Simulation summary

With r2SCAN+rVV10, we obtain for cubic TaN(100) + 10.4 F/nm² (adsorbed on the bare surface) (periodic surface cell, 0.77 nm² in area) (remark: r2SCAN+rVV10's magnetism here may be an artefact; the slab may be too thin; the starting surface has a lower form) a q_Ta from Bader analysis before modification, averaged over surface Ta that will bond to 1 added F of 1.90 e, a q_Ta from Bader analysis, averaged over surface Ta with 1 bonded added F, after modification of 2.42 e, a d_bb(Ta–N), mean over intact back bonds, before modification, surface Ta bonded to 1 added F of 2.189 Å and a ⟨d(Ta–N)⟩ of the intact back bonds after modification for surface Ta bonded to 1 of the added F atoms of 2.203 Å.

Calculations on the reaction 3 MoO2F2(g) + 4 CH3CH2OH(g) → Mo(s) + 2 MoOF3(g) + 8 CO(g) + 12 H2(g) with optB88-vdW//rev-vdW-DF2 (remark: this method missed its lab check, putting depositions too far uphill) yield an E_elec(products) − E_elec(reactants) of 16.20 eV, a free energy change of the reaction at 200 °C, 1 bar of each gas of 3.70 eV, a free energy change of the reaction at 300 °C, 1 bar of each gas of 1.68 eV and a free energy change of the reaction at 400 °C, 1 bar of each gas of -0.37 eV.